Computed values

r2SCAN+rVV10 run on amorphous Hf48Sr22La20Ba10 oxide (remark: a learned potential made the glass; this method failed its lab check; its conductivities tend to be low) finished: Allen-Feldman thermal conductivity at room temperature = 0.667 W/(m·K), thermal diffusivity at room temperature = 0.310 mm²/s
r2SCAN+rVV10 run on amorphous hafnium titanium tantalum oxide (Hf0.42Ti0.31Ta0.27O2.135) (remark: a learned potential made the glass; this method failed its lab check; its conductivities tend to be low) finished: Allen-Feldman thermal conductivity at room temperature = 0.830 W/(m·K), thermal diffusivity at room temperature = 0.331 mm²/s